Simulation summary

compound, space group, system, theory, electron band mass [m0]
CaC2-type barium peroxide, -, -, WC, 0.56
fluoroperovskite cesium calcium fluoride, -, -, DFT (PBEsol), 0.44
w-boron nitride, P63mc, strained +0.75% in shear between [11-20] and [0001], revPBE, 0.42
YTaO4 (yttrium tantalate), I41/amd, -, mBJ, 1.18